- Rb2AuF6 (C2/m): r2SCAN shifted to the HSE06 gap calculated offset of the absorption onset above the band gap 0.08 eV, direct absorption onset at α = 10 μm⁻¹ 4.69 eV, direct absorption coefficient at 589 nm 0.00 per μm, ideal solar cell efficiency for a 0.5 μm thick absorber with direct absorption only 6.0 %
- As1 Cl1 Cs2 F6 (R-3m): HSE calculated direct band gap 5.08 eV, calculated electronic band gap Eg with SOC included 4.96 eV
- Ga4 Sr3 Zn2 (C2/m): r²SCAN absorptive part of the interband relative permittivity at 0.5 eV 54, absorptive part of the interband relative permittivity at 0.75 eV 35, absorptive part of the interband relative permittivity at 1 eV 23, absorptive part of the interband relative permittivity at 1.25 eV 21, absorptive part of the interband relative permittivity at 1.5 eV 22, absorptive part of the interband relative permittivity at 2 eV 8.4
- RbNbO(SO4)2 (Pnma): r²SCAN energy separation ΔE to the next valence band 0.00 eV
- Br2 Cs2 F4 Ir1 (I4/mmm): r2SCAN+rVV10 magnetic moment on the iridium atom 0.52 Bohr magnetons, magnetic moment on the fluorine atom 0.06 Bohr magnetons
- Ru2 Si1 (C2/m): r²SCAN reflection dip wavelength λ_dip 700 nm, reflectance at the local minimum of the reflection spectrum 58 %
- BeGeP2 (I-42d): r²SCAN electric field gradient Vzz at Be -0.02 ×10²¹ V/m², EFG asymmetry (Be) 0.00, Be quadrupolar coupling magnitude 0.026 MHz, highest Be NQR frequency 0.013 MHz, electric field gradient Vzz at Ge 0.29 ×10²¹ V/m², EFG asymmetry (Ge) 0.00
- Ir7 Rh3 (C2/m): r²SCAN ρ × λ (worst axis) 5.39 ×10⁻¹⁶ Ω m²
- RhSb3 (Im-3): r²SCAN elastic stiffness C11 194 GPa, elastic stiffness C12 49.4 GPa, elastic stiffness C44 52.7 GPa
- Br6 Cd1 Cu1 Tl2 (I4/m): r2SCAN+rVV10 effective hole mass parallel to the ab plane 1.8 m0, hole effective mass along c 3.9 m0
- Ag3 Cu2 Pd7 (Fmmm): r²SCAN 4d-projected local density of states at the Fermi level per eV per palladium atom 0.63, 3d-projected local density of states at the Fermi level per eV per copper atom 0.14, 4d-projected local density of states at the Fermi level per eV per silver atom 0.066
- La2IrCu (Amm2): r²SCAN reflectivity (450 nm) 50 %, reflectivity (550 nm) 52 %, reflectivity (633 nm) 56 %, reflectivity (650 nm) 56 %
- La2 Np2 O9 (P-1), Mössbauer signal from 237Np nuclei: r²SCAN site-averaged isomer shift δIS (rel. to NpAl2) -59 mm/s
- Ga3 Si2 Y3 (Cmcm): r²SCAN formation enthalpy -0.73 eV per atom
- Na3 Np1 Pu2 Se6 (C2/m), Mössbauer signal from 237Np nuclei: r2SCAN+rVV10 Np isomer shift δ (vs. NpAl2) 22 mm/s
- F6 W1 Zn1 (R-3): r2SCAN+U calculated band gap Eg 2.27 eV
- Li3Y3HfSe8 (R-3m): HSE calculated band gap Eg 2.11 eV
- Ag2Au9Zn4 (P-3m1): r²SCAN absorptive part of the interband relative permittivity at 0.5 eV 96, absorptive part of the interband relative permittivity at 0.75 eV 48, absorptive part of the interband relative permittivity at 1 eV 26, absorptive part of the interband relative permittivity at 1.25 eV 17, absorptive part of the interband relative permittivity at 1.5 eV 16, absorptive part of the interband relative permittivity at 2 eV 8.2
- P1 Pd1 Pt5 (P4/mmm): r²SCAN mean Pd Bader volume 14.2 Å^3, mean Pt Bader volume 16.4 Å^3, mean P Bader volume 10.3 Å^3
- Ba6 N1 Pd2 (P2_1/c): r²SCAN Drude plasma frequency 1.47 eV, r.m.s. Fermi speed 2.08 ×10⁵ m/s, product of resistivity and mean free path 51.4 ×10⁻¹⁶ Ω m², minimum unscreened plasma frequency 1.36 eV, highest plasma frequency ωp in any direction 1.54 eV, electrical resistivity times electron mean free path (ρ·λ) for transport along the best axis 46.6 ×10⁻¹⁶ Ω m²
- La3 P2 (R-3m): r2SCAN+rVV10 ρ × λ (worst axis) 276 ×10⁻¹⁶ Ω m²
- Ba1 Hf1 Ni1 S3 (Cmcm): r²SCAN Drude plasma frequency 0.43 eV, r.m.s. Fermi speed 1.39 ×10⁵ m/s, product of resistivity and mean free path 399 ×10⁻¹⁶ Ω m², minimum unscreened plasma frequency 0.14 eV, highest plasma frequency ωp in any direction 0.59 eV, electrical resistivity times electron mean free path (ρ·λ) for transport along the best axis 230 ×10⁻¹⁶ Ω m²
- Cu2 Hf1 Pd9 (P4/mmm): r²SCAN ρ × λ (worst axis) 14.3 ×10⁻¹⁶ Ω m²
- GdBiO4 (P21/c): r²SCAN occupation n_5d per Gd atom 1.1, gadolinium 5d band centre (filled states only, valence band top at zero) -2.15 eV, occupation n_4f per Gd atom 7.1, gadolinium 4f band centre (filled states only, valence band top at zero) -1.91 eV, occupation n_6s per Bi atom 1.0, bismuth 6s band centre (filled states only, valence band top at zero) -8.56 eV